Calculated properties

KMgHBr2 in Pmmm was studied in DFT-PBEsol, where its lowest optical phonon frequency at Γ (imaginary shown as negative) equals 69.32 cm^-1, its average high-frequency dielectric constant equals 3.400 and its n_∞ (orientational average) equals 1.844.

Within non-SCC DFTB (tight binding), high cristobalite (SiO2) (under uniaxial strain of +2.4% in the [111] direction, other dimensions fixed) is found to have a lowest optical phonon frequency at Γ (imaginary shown as negative) of -69.08 cm^-1.

TiMo in Cmmm (+1.12% shear strain between [100] and [010]) was studied in PET-OMAD-S (machine-learned potential), where its lowest optical phonon frequency at Γ (imaginary shown as negative) equals 177.0 cm^-1.

Within PET-MAD-S 1.6 (machine-learned potential), Sn4SSeTe2 in Pmm2 is found to have a lowest optical phonon frequency at Γ (imaginary shown as negative) of -114.0 cm^-1.

Within PET-OMat-S (machine-learned potential), In2AlAs3 in I-4m2 (-3.6% biaxial strain in the (110) plane) is found to have a lowest optical phonon frequency at Γ (imaginary shown as negative) of 46.93 cm^-1.

SnGeS2 in Cmc21 was studied in vdW-DF-cx, where its lowest optical phonon frequency at Γ (imaginary shown as negative) equals -46.56 cm^-1.

W2SeTe3 in P3m1 was studied in PET-OMAD-S+D3(BJ) (machine-learned potential), where its lowest optical phonon frequency at Γ (imaginary shown as negative) equals 30.80 cm^-1.

Within DFT-PBEsol, SiSn in Pmma is found to have a lowest optical phonon frequency at Γ (imaginary shown as negative) of 37.68 cm^-1.

In4S3Se3 in R32 was studied in DFT-PBE, where its lowest optical phonon frequency at Γ (imaginary shown as negative) equals 47.21 cm^-1.

TiO2 in P3221 was studied in DFT-PBE, where its lowest optical phonon frequency at Γ (imaginary shown as negative) equals 18.84 cm^-1, its average high-frequency dielectric constant equals 3.657, its n_∞ (orientational average) equals 1.912 and its Δn (n_e − n_o) equals 0.036. As measured, TiO2 (phase not stated) has a refractive index of 2.58. As measured, TiO2 (rutile, P42/mnm) has an electronic permittivity of 7.37 (weighted mean over directions) and a size of the birefringence of 0.287 (visible).

BaSnHf2O6 in Pmm2 was studied in SevenNet-0 (machine-learned potential), where its lowest optical phonon frequency at Γ (imaginary shown as negative) equals 47.59 cm^-1.

Within PET-OMat-S (machine-learned potential), SrMnOS in Pmmm is found to have a lowest optical phonon frequency at Γ (imaginary shown as negative) of -153.5 cm^-1.

Within SevenNet-0 (machine-learned potential), La2PbTiO6 in R-3 is found to have a lowest optical phonon frequency at Γ (imaginary shown as negative) of 69.02 cm^-1.

zinc-blende CuCl in F-43m (+0.75% biaxial strain in the (110) plane) was studied in CHGNet 0.3.0+D3(BJ) (machine-learned potential), where its lowest optical phonon frequency at Γ (imaginary shown as negative) equals 155.7 cm^-1.

Within DFT-PBEsol, PdTe2 in Pa-3 (at 1 GPa) is found to have a lowest optical phonon frequency at Γ (imaginary shown as negative) of 52.95 cm^-1.

Within DFT (LDA), CsBiF4 in R-3m is found to have a lowest optical phonon frequency at Γ (imaginary shown as negative) of 45.55 cm^-1.

Within optB88-vdW, GeSiO4 in Cmmm (+3% strain applied along the [010] axis) is found to have a lowest optical phonon frequency at Γ (imaginary shown as negative) of 188.9 cm^-1.

A sheet of AlS (on the lattice of GaS) was studied in DFT-PBEsol, where its lowest optical phonon frequency at Γ (imaginary shown as negative) equals 80.99 cm^-1.

CdHgSTe in R3m (at 1 GPa) was studied in Stillinger-Weber (force field), where its lowest optical phonon frequency at Γ (imaginary shown as negative) equals 56.03 cm^-1.

GeTiO3 in Pm-3m was studied in MACE-MPA-0 (machine-learned potential), where its lowest optical phonon frequency at Γ (imaginary shown as negative) equals -269.6 cm^-1.

Within EAM (force field), Co2PdNi3 in P3m1 is found to have a lowest optical phonon frequency at Γ (imaginary shown as negative) of 58.12 cm^-1.

hexagonal Li3Sb in P63/mmc was studied in PET-MAD-S 1.6 (machine-learned potential), where its lowest optical phonon frequency at Γ (imaginary shown as negative) equals 57.40 cm^-1.

Within SevenNet-0 (machine-learned potential), Cu2NiS3 in P-6m2 is found to have a lowest optical phonon frequency at Γ (imaginary shown as negative) of -102.3 cm^-1.

Cs2LiBiI6 in P4/mmm was studied in PET-OMat-S (machine-learned potential), where its lowest optical phonon frequency at Γ (imaginary shown as negative) equals -52.98 cm^-1.